Task: estimate the DFT-r2SCAN result for BaPb14Ti16SnO48 [P4mm, No. 99].
Answer: elastic shear modulus 43 GPa and Young's modulus E 108 GPa

Task: estimate the r2SCAN+U result for FePt2SbO8 [Cmmm].
Answer: elastic shear modulus 85 GPa and Young's modulus E 226 GPa

Task: estimate the DFT-r2SCAN result for Cu6Zn6Al [Fmm2, No. 42].
Answer: elastic shear modulus 69 GPa and Young's modulus E 175 GPa

When HgI2 (P42/nmc) is measured, the shear modulus is 5.85 GPa (tetragonal, 293 K, Hill average from single-crystal constants, ultrasonic pulse).
Q: What does r2SCAN+rVV10 give for coccinite (HgI2)?
A: The elastic shear modulus is 5 GPa and the Young's modulus E is 14 GPa.